Formula	Space group	System	Functional	Onset of the high-absorption region (α ≥ 10/μm) [eV]	589 nm reflectivity [%]	Refractive index n (λ = 589 nm)	Im(ñ) at 589 nm	Refractive index n (λ = 193 nm)	Im(ñ) at 193 nm	measured
CaSrGe4O10	P1, #1	-	evGW0@r²SCAN	6.280	8.741	1.839	0.000	2.169	0.176	-
B8C4SeS3	C2	-	PBEsol	3.987	25.72	3.058	0.005	3.938	2.475	-
Li8SrCaBi4	P2/m	-	DD-RSH-CAM	2.010	42.48	4.645	0.661	0.814	1.994	-
ordered Zr0.5Ti0.5O2	Pmc21, #26	-	TASK	4.151	13.74	2.178	0.000	2.157	0.711	Zr0.5Ti0.5O2 (Pbcn): refractive index = 2.2 (film, at 500 nm)
CdMg2S2Se	Cmc21, #36	-	mTASK	5.191	10.04	1.928	0.000	2.129	0.815	-
orthorhombic-II ZrO2	-	-	r²SCAN+rVV10	5.046	17.67	2.450	0.000	3.278	1.093	ZrO2 (phase not stated): refractive index = 2.19
KCsAs2F8	C2, #5	-	PBEsol	4.921	5.453	1.609	0.000	2.249	0.308	-
Sc2SbAsO8	P-1, #2	-	HSE06	5.361	11.07	1.997	0.000	2.436	0.514	-
Sn2ZrHfS8	P2/m, #10	-	HSE06+D3(BJ)	2.472	27.97	3.224	0.246	3.025	1.791	-
AgLiCs2Br3Cl	P4mm, #99	-	r2SCAN	4.543	8.349	1.813	0.000	2.336	0.400	-
BSe	R-3m, #166	-	rev-vdW-DF2	3.250	26.15	3.093	0.000	2.379	2.836	-
ordered Rb0.5Na2.5As	P3m1, #156	-	M11	5.059	10.72	1.973	0.000	2.916	0.733	-
LiCu3TiTe4	P-43m	-	PBEsol	1.624	46.53	3.614	2.397	1.905	1.871	-
MgZnCdS2Se	Cc	-	PBEsol	3.408	22.80	2.817	0.165	2.238	1.857	-
chalcopyrite CdGeAs2	I-42d	-	HSE06	1.834	44.34	4.478	1.474	1.554	2.487	refractive index = 3.55 (chalcopyrite, at 10600 nm)
wurtz-stannite CdLi2GeO4	-	zinc-on-cadmium substitution (Zn(Cd)), sublattice concentration 1/4	r2SCAN	4.310	8.917	1.851	0.000	1.864	0.512	-